Simulation summary

* amorphous In-Ga oxide (In:Ga = 1:5), O atom (bonded to 3 Ga; 2.45 Å from the defect) at an O vacancy holding one H (charge -1; as H on metal; the missing O was bonded to 4 Ga; nearest metals Ga at 1.4 Å, Ga at 1.8 Å, Ga at 2.3 Å, Ga at 2.5 Å and Ga at 3.3 Å): HSE06 on r²SCAN geometries (remark: such values missed their lab check; a learned potential made the glass; it may ionize in a larger cell; metals trap two of the electrons, and in HSE06 such forms are almost never as stable as charge +1) NQCC C_Q for ¹⁷O 5.47 MHz
* HfSiO4 [I41/amd], F on O's site next to N on O's site, charge -1, spin 1/2, about Cs symmetry, nucleus: Si with 4 O at 1.64 to 1.68 Å and 1 Si at 2.64 Å, 2.64 Å from the atom with the most spin: PBEsol on HSE06 geometries (remark: this charge is never the stable one; the isotropic part lacks core polarization) ²⁹Si isotropic hyperfine coupling constant -53.8 MHz, ²⁹Si anisotropic hyperfine parameter b (with A∥ = a + 2b) -11.2 MHz
* gaseous MgCp(OSiMe3), name: (cyclopentadienyl)(trimethylsiloxo)magnesium: binary-encounter-Bethe (BEB) theory on Hartree-Fock orbitals with an ωB97M-V threshold (remark: not checked against measurements) 10 eV total electron ionisation (EI) cross-section 0.346 Å², 12 eV total electron ionisation (EI) cross-section 1.40 Å², 15 eV total electron ionisation (EI) cross-section 3.61 Å², 20 eV total electron ionisation (EI) cross-section 9.45 Å², 30 eV total electron ionisation (EI) cross-section 17.8 Å², 50 eV total electron ionisation (EI) cross-section 24.7 Å²
* NiCp(NO) adsorbed on Al-terminated Ni2Al3(10-11): detailed balance with unit sticking on RPBE//rev-vdW-DF2 (remark: the same calculation in rev-vdW-DF2 missed its lab check on binding energies; some starts fell apart, so it may be short-lived) log10 k_des(200 °C) in s⁻¹ -2.7, log10 k_des(300 °C) in s⁻¹ 0.8, log10 k_des(400 °C) in s⁻¹ 3.2
* orthorhombic Si2Zr [Cmcm, No. 63], vanadium in an interstitial position: RPBE on r²SCAN geometries (remark: not checked against measurements) E_sol(V) vs. bulk V 0.86 eV
* gaseous IrF(CO)3, name: tricarbonylfluoroiridium: binary-encounter-Bethe (BEB) theory on G0W0 levels//ωB97X-D3(BJ) (remark: not checked against measurements) k_ion (Maxwellian electrons, k_BT = 2 eV) 4e-16 m³/s, k_ion (Maxwellian electrons, k_BT = 3 eV) 3e-15 m³/s, k_ion (Maxwellian electrons, k_BT = 5 eV) 1.9e-14 m³/s, k_ion (Maxwellian electrons, k_BT = 10 eV) 9.9e-14 m³/s
* decomposition of AlH3(N(CH3)3)* to AlH3* + N(CH3)3* on Mo(110) with a preadsorbed Al layer of 14.3 nm⁻², surface cell area 1.12 nm²: rev-vdW-DF2 d_TS(Al-N), breaking bond 3.51 Å, TS imaginary mode frequency with a frozen slab (absolute value) 40 1/cm, ZPE correction to E_a,fwd -0.08 eV
* wurtzite GaN, substitutional Cd on the Ga site adjacent to substitutional Mn on the Ga site (Cd_Ga–Mn_Ga), charge +1, spin 1, about Cs symmetry, nucleus: Cd with 4 N at 2.15 to 2.28 Å, part of the defect, 3.24 Å from the atom with the most spin: hybrid DFT (HSE06) (remark: the isotropic part lacks core polarization) cadmium-111 principal hyperfine constant smallest in magnitude -28.5 MHz, middle-magnitude eigenvalue of the ¹¹¹Cd hyperfine tensor A -28.9 MHz, largest-magnitude principal value of the ¹¹¹Cd hyperfine tensor -32.6 MHz